monoclinic Cd4SnGeO8 (C2/m), biaxially strained by +1.5% in the (010) plane; r²SCAN; E_strain 3.838 meV/atom; mean in-plane stress σ_∥ (positive = tensile) 3.092 GPa
tetragonal BaScO2F (P4/mmm); HSE; calculated smallest direct gap 5.250 eV
rhombohedral Sn2GeSi2 (R-3m), biaxially strained by +1.6% in the (0001) plane; PET-MAD-S 1.6 (machine-learned potential) (remark: without LO-TO splitting); highest-frequency Γ mode without LO–TO splitting 397 cm^-1
tetragonal MnCoZn4 (P4/mmm), under uniaxial strain of -1% in the [100] direction; r²SCAN; electronic DOS in a window of about ±0.2 eV centered on the Fermi energy 0.498 states/eV per atom; spin polarization ratio near the Fermi energy -44.29 %; maximum local spin moment 3.949 μB
trigonal SrOsIrSe6 (P312); PBEsol+SOC; calculated bandgap 0.00 eV
V4ZrS5Se5 (P3m1); r2SCAN+D3(BJ); volume 19.8 Å3/atom
orthorhombic ZnZr3 (Pmm2); PET-OMat-S (machine-learned potential) (remark: without LO-TO splitting); highest-frequency Γ mode without LO–TO splitting 166 cm^-1
hexagonal HfCuIn (P6_3mc); r²SCAN; ΔH_f -0.22 eV/atom